Calculated properties

formula & space group & system & functional & remark & result \\
\hline
ordered In0.5Ga1.5S3 & #8 & - & r2SCAN+rVV10 & - & density 4.06 g/cm³; energy above competing phases 38 meV/atom; cohesive energy 3.79 eV/atom \\
CoSi(0 1 1) & #14 & no spin & DFT-r2SCAN & - & surface energy 2.1 J/m² \\
CoZrRuO6 & #149 & - & r2SCAN+U & - & density 5.97 g/cm³; energy above competing phases 57 meV/atom \\
cubic perovskite RbVF3 & - & - & r2SCAN+U & - & bulk modulus 75 GPa \\
MnPd4Ag & #123 & - & DFT-r2SCAN & - & bulk modulus 153 GPa \\
KCrTeSe & F-43m & - & r2SCAN+rVV10 & - & magnetic moment 0.8 μB per atom \\
Li4Ca18Ni5Pd9N9 & #47 & - & DFT-r2SCAN & - & largest atomic moment 0.67 μB; magnetisation 0.00 T; size of the spin polarisation at Fermi level 1 %; lead of parallel spins over the best other order -18 meV per magnetic atom \\
K3Ti4(CN2)8 & P-3m1 & double counting: fixed, bands: r2scan, kelvin: 600 & r2SCAN+DMFT at 600 K with a fixed double counting & - & magnetic ions' share of the states at the poorer edge of the gap by DMFT, taken as 0 if there is no gap or a wide band sets it 0.00 % \\
Ni2FeF7 & #15 & - & r2SCAN+U & - & formation energy -2.4 eV per atom \\
CsMnAs & #129 & - & DFT-HSE06 & - & calculated band gap 1.6 eV \\
MgWAg2 & #51 & no spin & DFT-r2SCAN & - & density 10.27 g/cm³; cohesive energy 3.92 eV/atom; states at Fermi level 0.328 per eV per atom \\
Sc3N & #12 & - & DFT-r2SCAN & the magnetic order is undecided & magnetic moment 0.2 μB per atom \\